amorphous TeO2, reaction Te-O + H2O → Te-OH + H-O of one molecule with one Te-O bond, at one 1.88 Å bond picked for a low product, with the attacked Te bonded to 3 O, and the leaving O to 2 Te at an angle of 129° to the bond by PBE0-D3(BJ) on r2SCAN+rVV10 geometries (remark: a learned potential made the glass) → calculated Eg(Γ) before the molecule arrives 4.68 eV
vitreous ZnSnO₃, reaction Zn-O + NH3 → Zn-NH2 + H-O of one molecule with one Zn-O bond, at one 2.01 Å bond picked for a low transition state, with the attacked Zn bonded to 4 O, and the leaving O to 2 Sn and 1 Zn at angles of 98° and 132° to the bond by PBE0-D3(BJ) on r2SCAN+rVV10 geometries (remark: a learned potential made the glass) → calculated Eg(Γ) before the molecule arrives 3.13 eV, calculated band gap Eg of the simulation cell (Γ point, pre-reactive complex) 3.11 eV, calculated Γ-point electronic gap of the cell in the reaction's final state 3.02 eV
amorphous SiO₂ network averaging 1/6 OH group per Si atom (model stoichiometry Si₃₆O₇₅H₆), reaction Si-OH + CH3OH → Si-OCH3 + H2O of one molecule with one Si-OH bond, at one 1.61 Å bond picked as typical, with the attacked Si bonded to 4 O, and the leaving O to 1 H and 1 Si at an angle of 123° to the bond by PBE0-D3(BJ) on r2SCAN+rVV10 geometries (remark: the glass is a bond-switching model) → calculated Eg(Γ) before the molecule arrives 8.20 eV, calculated band gap Eg of the simulation cell (Γ point, pre-reactive complex) 7.91 eV, calculated band gap Eg at Γ for the transition structure 7.69 eV, calculated Γ-point electronic gap of the cell in the reaction's final state 7.42 eV
SiO₂ glass of ordinary density modelled by the bond-switching method, reaction Si-O + H2 → Si-H + H-O of one molecule with one Si-O bond, at one 1.6 Å bond picked as typical, with the attacked Si bonded to 4 O, and the leaving O to 2 Si at an angle of 147° to the bond by PBE0-D3(BJ) on r2SCAN+rVV10 geometries (remark: the glass is a bond-switching model) → calculated Eg(Γ) before the molecule arrives 8.31 eV, calculated band gap Eg of the simulation cell (Γ point, pre-reactive complex) 8.36 eV, calculated band gap Eg at Γ for the transition structure 7.06 eV, calculated Γ-point electronic gap of the cell in the reaction's final state 7.96 eV
a-SiBCN containing 8 at.% H (Si₂₈B₂₄N₅₄C₈H₁₀ cell), reaction Si-C + CH3OH → Si-OCH3 + H-C of one molecule with one Si-C bond, at one 1.81 Å bond picked as typical, with the attacked Si bonded to 2 N and 2 C, and the leaving C to 2 B and 2 Si at angles of 81°, 104° and 132° to the bond by PBE0-D3(BJ) on r2SCAN+rVV10 geometries (remark: the glass is a bond-switching model; this glass's gap and easiest reactions may be those of defects; the attacked bond doesn't fully break) → calculated band gap Eg at Γ for the transition structure 4.24 eV, calculated Γ-point electronic gap of the cell in the reaction's final state 4.21 eV
amorphous Ga2O3, reaction Ga-O + HF → Ga-F + H-O of one molecule with one Ga-O bond, at one 1.9 Å bond picked as typical, with the attacked Ga bonded to 4 O, and the leaving O to 3 Ga at angles of 101° and 137° to the bond by r2SCAN+rVV10 (remark: a learned potential made the glass; the molecule falls apart with no barrier) → calculated Γ-point electronic gap of the cell in the reaction's final state 2.46 eV